Si(100)-(2×1) with two Br atoms per dimer, one at each end, surface Si atom (bonded to 3 Si, and to O of the adsorbate; 2.1 Å below the adsorbate-free surface's top heavy atom) beside reacted MoO2Cl2 (turned into BrCl2MoO2 (with Br from the slab, on Si)), adsorption density 0.85 nm⁻²
functional: PBEsol ΔSCF on r2SCAN+rVV10 geometries
remark: its lab check passed, but had no case like this; other products may be lower
Si 2p3/2 core-level binding energy (CLBE, from the surface's pre-adsorption vacuum level, aligned to one measured peak): 105.45 eV
Si 2p3/2 binding energy shift relative to the substrate peak: 0.70 eV

amorphous SiO₂ with 4.1 OH groups/nm², Si atom (in C2H7O2Si; bonded to 2 O and C, and to O of the surface) of the adsorbed product of the step O-SiMe(OMe)2* + H2O → O-SiMe(OH)(OMe)* + MeOH (earlier: SiMe(OMe)3 binds at O-H and loses OMe as MeOH), adsorption density 0.69 nm⁻²
functional: PBEsol ΔSCF on r2SCAN+rVV10 geometries
remark: its lab check passed, but had no case like this; one small patch, and a learned potential made the glass; the surface is metastable, as it has a lower form; the product may have lower forms
Si 2p3/2 core-level binding energy (CLBE, from the surface's pre-adsorption vacuum level, aligned to one measured peak): 107.67 eV
Si 2p3/2 binding energy shift relative to the substrate peak: -0.92 eV